compound & space group & theory & remark & result \\
\hline
hexagonal CsZnP & #194 & DFT (PBEsol) & doubtful & one-third of the trace of the high-frequency dielectric tensor 8.668; polarization-averaged long-wavelength refractive index 2.944 \\
monoclinic Rb$_{2}$CaThSe$_{4}$ & #10 & r2SCAN meta-GGA & without LO-TO splitting & highest phonon wavenumber at q = 0 (without LO–TO splitting) 203 1/cm \\
monoclinic Ti$_{4}$SiO & #10 & DFT (PBEsol) & - & formation energy per atom -1.05 eV per atom \\
tetragonal Be$_{2}$CuAlTe$_{4}$ & #121 & DD-r²SCANH & - & calculated electronic band gap 2.55 eV \\